First-principles data

HSE12s predicts that D022 VPd3 in #139 has a near-Fermi-level density of states (DOS, window half-width ≈ 0.4 eV) of 0.511 states/eV per atom, a spin polarisation in the vicinity of the Fermi level of 20.97 % and a largest on-site spin moment of 2.424 μB.
HSE06 gives Y3ScO6 in R-3 a calculated max. energy gap near EF of 6.228 eV and a calculated gap between the highest occupied and lowest unoccupied levels of 6.228 eV.
r2SCAN+D3(BJ) gives a neutral aluminum-on-arsenic antisite in ordered AlP0.5As0.5 in #29 (32-atom supercell, referenced to the pure elements) (remark: doubtful: it includes the strain energy of another functional's geometry) a defect formation enthalpy ΔHf of 2.79 eV.
r2SCAN+rVV10 gives a neutral chlorine vacancy (2-fold site) in PbCdOCl2 in #14 (40-site supercell) a calculated max. energy gap near EF of 2.204 eV and a calculated gap between the highest occupied and lowest unoccupied levels of 0.751 eV.
HSE12 gives Ru4IrNi2 in #156 a near-Fermi-level density of states (DOS, window half-width ≈ 0.4 eV) of 0.600 states/eV per atom.
HSE06 predicts that Hf4Zr4Ir4Co3Ni in #215 (remark: not the ground state) has a near-Fermi-level density of states (DOS, window half-width ≈ 0.4 eV) of 0.429 states/eV per atom, a spin polarisation in the vicinity of the Fermi level of 21.80 %, a largest on-site spin moment of 1.911 μB and an excess enthalpy over a mechanical mixture of F-43m HfZrIrCo and F-43m HfZrIrNi of 1.671 meV per atom.
HSE06 gives the (11-20) surface of Pb4GeTe5 in R-3m (8.9 Å film) an ionisation energy of 5.00 eV.
HISS+SOC predicts that the (010) surface of orthorhombic-I hafnium oxide in #61 (15.0 Å slab) has an ionisation energy of 8.79 eV.
PBEsol predicts that a zinc atom occupying an aluminum lattice site (site 3 of 4) in Ti2TaAl9 in #2 (1 in every 18 substituted) has a near-Fermi-level density of states (DOS, window half-width ≈ 0.4 eV) of 0.394 states/eV per atom.
PET-MAD-S 1.6 (machine-learned potential) gives SrCaCr2O8 in #119 a lowest q = 0 optical phonon frequency ν_opt (minus sign if imaginary) of 45.29 cm⁻¹.
r2SCAN+rVV10 gives Cu2As2ClF9 in #1 (dopants close together) (remark: not the ground state) a net magnetic moment of the simulation cell (spin only) of 4 μB, a largest on-site spin moment of 0.792 μB and a defect pairing energy (negative when pairing is favourable) of 0.012 eV.
HSE06 predicts that the (101) surface of TiNb4Ge3 in #140 (11.2 Å slab) has a calculated bandgap of 0.00 eV.
Stillinger-Weber (force field) gives CdZn4S4Se in #119 a compression modulus of 78 GPa.
HSE06 gives a neutral potassium interstitial in Cs2KInBr4 in #10 (32-site supercell) (remark: doubtful: a hybrid seldom loses a moment, so this one has probably kept a false state from its start) a calculated max. energy gap near EF of 2.828 eV, a calculated gap between the highest occupied and lowest unoccupied levels of 0.000 eV, a net magnetic moment of the simulation cell (spin only) of 0.000 μB and a largest on-site spin moment of 0.000 μB.
r2SCAN predicts that a neutral Pd vacancy in ZrPd2Ag in P4/mmm (32-atom cell, from the pure elements) has a defect formation enthalpy ΔHf of 2.11 eV.
AM05 gives an iodine atom occupying a tellurium lattice site in Ca4BiTe2Br in #139 (1 in every 10 substituted) (remark: doubtful: it includes the strain energy of another functional's geometry) an energy of substitution of 0.71 eV.
r2SCAN gives In4AsPSb2 in #82 a compression modulus of 52 GPa.
LDA predicts that an ultrathin sheet of antimony trisulfide in #11 (layer count 1) has a directionally averaged hole effective mass (harmonic mean) of 0.169 m_e.
r2SCAN predicts that a carbon atom occupying an oxygen lattice site (next to 2 Ga and 1 Ir) in IrGaO4 in #109 (x_C = 12.5%) has a near-Fermi-level density of states (DOS, window half-width ≈ 0.4 eV) of 0.363 states/eV per atom.
HSE06 predicts that the (010) surface of AgMnBr3 in C2/m (12.2 Å film) has a net magnetic moment μ of 1.00 μB/atom.
WC predicts that magnesium tetraphosphide in #14 has an E_f of -0.34 eV atom⁻¹.
r2SCAN gives an yttrium atom occupying a lanthanum lattice site (next to 2 As, 1 P and 3 Se) in La8As3PSe4 in #166 (1 in every 16 substituted) a near-Fermi-level density of states (DOS, window half-width ≈ 0.4 eV) of 0.417 states/eV per atom.
HSE06 gives the (11-20) surface of SrCa3Cu4 in P3m1 (10.4 Å film) a WF of 2.91 eV.
PBEsol gives Sc2CuC2 in #12 a volume of 13.3 Å³/atom.